Simulation summary

Crystal, System, Theory, Remark, Result
bare TiN(100), "(cyclopentadienyl)tris(dimethylamido)zirconium adsorbed on a full inhibitor layer of aniline (bound by aniline → C6H6N* + ½ H2; 4.5 per nm²), less one molecule per cell,, 1.78 nm² cell, gas at 10 Pa", transition-state theory on rev-vdW-DF2//r2SCAN+rVV10, not checked against measurements; with estimated vibrations, "log10 of the equilibrium fractional coverage by the intact molecule, ignoring reactions (250 °C) -9.2"
amorphous Si3N4 surface with 4.3 NH2 nm⁻² and 4.3 NH nm⁻², "bis(1-dimethylamino-2-propoxo)nickel adsorbed, 2.33 nm² cell, gas at 10 Pa", transition-state theory on ωB97M-V//r2SCAN+rVV10, "not checked against measurements; a lower, reacted state exists; one patch of a glass that a learned potential made; the slab has a lower form", "log10 of the equilibrium fractional coverage by the intact molecule, ignoring reactions (250 °C) -3.0"
bare Mo(110), "MoCl5 adsorbed on a full inhibitor layer of 1-hexene (bound by BuCHCH2 → BuCHCH2*; 3.3 per nm²), less one molecule per cell,, 1.54 nm² cell, gas at 10 Pa", transition-state theory on r2SCAN+rVV10, "not checked against measurements; the inhibitors move aside, over an unknown barrier; with estimated vibrations", "log10 of the equilibrium fractional coverage by the intact molecule, ignoring reactions (400 °C) 0.0"
amorphous Ta2O5 with 4.7 OH per nm² after the reaction O-H* + Ru(EtCp)(dmpd) → O-Ru(EtCp)* + Hdmpd, "H2 adsorbed, 1.27 nm² cell, gas at 10 Pa", transition-state theory on ωB97M-V//r2SCAN+rVV10, not checked against measurements; a bond of the adsorbed molecule is much longer than in the gas; one patch of a glass that a learned potential made; the precursor's own reaction is doubtful; the slab has a lower form, "log10 of the equilibrium fractional coverage by the intact molecule, ignoring reactions (250 °C) -5.7"
clean distorted cubic-phase TaN(100), "HfCl4 adsorbed on a full inhibitor layer of ethanol (bound by EtOH → C2H5O* + ½ H2; 7.8 per nm²), less one molecule per cell,, 1.54 nm² cell, gas at 10 Pa", transition-state theory on optB88-vdW//r2SCAN+rVV10, "not checked against measurements; its electronic state is in doubt; the adsorbed precursor has a lower state, perhaps behind a barrier; the ideal slab's distortion is peculiar to this cell; with estimated vibrations", "log10 of the equilibrium fractional coverage by the intact molecule, ignoring reactions (250 °C) -8.7"
"W(110)-(2×1)-O (0.5 ML, threefold hollow sites)", "MoO2Cl2 adsorbed on a full inhibitor layer of (dimethylamino)trimethylsilane (bound by SiMe3(NMe2) → SiC3H9* + C2H6N*; 1.2 per nm²), 1.70 nm² cell, gas at 10 Pa", transition-state theory on rev-vdW-DF2//r2SCAN+rVV10, not checked against measurements; with estimated vibrations, "log10 of the equilibrium fractional coverage by the intact molecule, ignoring reactions (400 °C) -1.8"
a-SiO2 slab with 4.1 surface OH per nm², "Mo(CO)6 adsorbed on a full inhibitor layer of octylphosphonic acid (bound by OctPO3H2 + OH* → PC8H18O3* + H2O; 4.1 per nm²), less one molecule per cell,, 1.45 nm² cell, gas at 10 Pa", transition-state theory on rev-vdW-DF2//r2SCAN+rVV10, not checked against measurements; one patch of a glass that a learned potential made; the reference layer relaxed to a lower form; the slab has a lower form; with estimated vibrations, "log10 of the equilibrium fractional coverage by the intact molecule, ignoring reactions (250 °C) -9.2"
bare Ru(0001), "trihydrido(trimethylamine)aluminium adsorbed on a full inhibitor layer of butanethiol (bound by BuSH → C4H9S* + ½ H2; 5.7 per nm²), less one molecule per cell,, 1.57 nm² cell, gas at 10 Pa", transition-state theory on r2SCAN+rVV10, not checked against measurements; with estimated vibrations, "log10 of the equilibrium fractional coverage by the intact molecule, ignoring reactions (250 °C) -8.5"
hydroxylated monoclinic ZrO2(-111) with 4.5 bridging OH nm⁻², "MoCl5 adsorbed on a full inhibitor layer of butanal (bound by butanal + H* → C4H9O*; 3.0 per nm²), less one molecule per cell,, 1.33 nm² cell, gas at 10 Pa", transition-state theory on r2SCAN+rVV10, not checked against measurements; with estimated vibrations, "log10 of the equilibrium fractional coverage by the intact molecule, ignoring reactions (400 °C) -2.7"
amorphous HfO2 (6.7 OH/nm²) after the reaction Mo(CO)6 → Mo(CO)5* + CO, "H2 adsorbed, 1.19 nm² cell, gas at 10 Pa", transition-state theory on ωB97M-V//r2SCAN+rVV10, not checked against measurements; one patch of a glass that a learned potential made, "log10 of the equilibrium fractional coverage by the intact molecule, ignoring reactions (250 °C) -7.8"
"amorphous MoO3 with 4.1 OH per nm² (a model of molybdenum's native oxide), carrying the product of O-H* + Ru(tmm)(CO)3 → O-Ru(CO)3(tmm·H)*", "H2 adsorbed, 1.46 nm² cell, gas at 10 Pa", transition-state theory on HSE06-D3(BJ)//r2SCAN+rVV10, not checked against measurements; one patch of a glass that a learned potential made, "log10 of the equilibrium fractional coverage by the intact molecule, ignoring reactions (250 °C) -6.0"
amorphous Al2O3 with 7.2 F per nm², "methoxo(methyl)bis(methylcyclopentadienyl)hafnium adsorbed, 2.22 nm² cell, gas at 10 Pa", transition-state theory on HSE06-D3(BJ)//r2SCAN+rVV10, not checked against measurements; one patch of a glass that a learned potential made; the slab has a lower form, "log10 of the equilibrium fractional coverage by the intact molecule, ignoring reactions (250 °C) 0.0"
"disordered RuO2 layer on Ru(0001), with 3.8 OH per nm² (a model of ruthenium's native oxide), carrying the product of O-H* + Ru(tmm)(CO)3 → O-Ru(CO)3(tmm·H)*", "H2 adsorbed, 1.57 nm² cell, gas at 10 Pa", transition-state theory on optB88-vdW//r2SCAN+rVV10, not checked against measurements; its electronic state is in doubt; one patch of a glass that a learned potential made; the reference surface relaxed to a lower form, "log10 of the equilibrium fractional coverage by the intact molecule, ignoring reactions (250 °C) -8.0"
clean Cu(111), "trihydrido(trimethylamine)aluminium adsorbed on a full inhibitor layer of butanethiol (bound by BuSH → C4H9S* + ½ H2; 6.1 per nm²), 1.48 nm² cell, gas at 10 Pa", transition-state theory on rev-vdW-DF2//r2SCAN+rVV10, not checked against measurements; with estimated vibrations, "log10 of the equilibrium fractional coverage by the intact molecule, ignoring reactions (250 °C) -10.6"
"Ge(100)-(2×1), with one H on each dimer atom", "bis(ethylcyclopentadienyl)ruthenium adsorbed, 1.28 nm² cell, gas at 10 Pa", transition-state theory on ωB97M-V//r2SCAN+rVV10, not checked against measurements, "log10 of the equilibrium fractional coverage by the intact molecule, ignoring reactions (250 °C) -6.4"
rutile SnO2(110) with 4.7 nm⁻² terminal OH and 4.7 nm⁻² bridging OH, "bis(ethylcyclopentadienyl)ruthenium adsorbed, 1.29 nm² cell, gas at 10 Pa", transition-state theory on HSE06-D3(BJ)//r2SCAN+rVV10, not checked against measurements; an electron probably moves on adsorption; sensitive to the slab's thickness, "log10 of the equilibrium fractional coverage by the intact molecule, ignoring reactions (250 °C) -5.5"